DFT results

Li3RaAs2 [C2/m] was studied in DFT-r2SCAN, where its electron mass parallel to the c-axis equals 0.30 m0, its b-axis electron effective mass equals 0.69 m0 and its m$_e$* (⊥ bc) equals 28 m0. tetragonal Lu$_2$FeAl$_4$Ge$_2$ [I4/mmm, no. 139] was studied in DFT-r2SCAN, where its average QTAIM atomic volume of Lu equals 15.6 Å^3, its average QTAIM atomic volume of Fe equals 31.9 Å^3, its average QTAIM atomic volume of Al equals 9.4 Å^3 and its average QTAIM atomic volume of Ge equals 29.6 Å^3. rhombohedral CaCuAu$_4$Al$_2$ [R-3m, no. 166] was studied in DFT-r2SCAN, where its shear modulus equals 29.8 GPa, its Young modulus equals 80.3 GPa, its Poisson's ratio ν equals 0.35, its ρ$_{calc}$ equals 10.7 g/cm^3, its bulk modulus of elasticity equals 79.9 GPa and its universal elastic anisotropy index equals 1.9. Within DFT-HSE06, RbCoSbCl6 [P312] is found to have a maximum absolute site-projected moment within Co spheres of 2.70 μ_B. Within r2SCAN+rVV10, orthorhombic BaLa$_4$S$_6$ [Cmcm, no. 63] is found to have a (ρλ)_max (worst transport axis) of 607 ×10⁻¹⁶ Ω m². cubic MgZrPtAg [F-43m, no. 216] was studied in DFT-r2SCAN, where its volume per atom equals 18.0 Å^3/atom. Within DFT-r2SCAN, monoclinic Zr$_2$CuAs [P2$_1$/m, no. 11] is found to have a perceptual lightness L* of 72, a colour parameter a* of -1, a CIE b* of 1 and a C* (CIELAB color) of 2. Within DFT-r2SCAN, orthorhombic BaMgAgGa$_2$ [Imm2, no. 44] is found to have a shear modulus of 25.6 GPa, a Young modulus of 65.3 GPa, a Poisson's ratio ν of 0.27, a ρ$_{calc}$ of 5.63 g/cm^3, a bulk modulus of elasticity of 47.8 GPa and a universal elastic anisotropy index of 0.50. rhombohedral Cs$_2$Rb$_2$CdAs$_2$ [R-3m, no. 166] was studied in r2SCAN+rVV10, where its m$_n$* parallel to the (001) plane equals 0.29 m0 and its electron mass parallel to the c-axis equals 0.31 m0. Within r2SCAN+rVV10, triclinic SeF [P1, no. 1] is found to have a ΔE(VB1–VB2) of 0.24 eV. Within DFT-r2SCAN, monoclinic MgPdPt$_3$ [P2$_1$/m, no. 11] is found to have a (ρλ)_max (worst transport axis) of 19.9 ×10⁻¹⁶ Ω m². Within r2SCAN shifted to the HSE06 gap, Li4CePu3S8 [R-3m] is found to have a n$_o$(589 nm) of 2.68 and an index of refraction for c-polarized light (589 nm) of 2.23.